Simulation summary

MgPbO2, atomically thin sheet, biaxial in-plane strain ε = -1.5% / PBE+D3 (remark: doubtful) / IP: 3.8 eV
GaScS3, atomically thin sheet / PBE+D3(BJ) / IP: 6.8 eV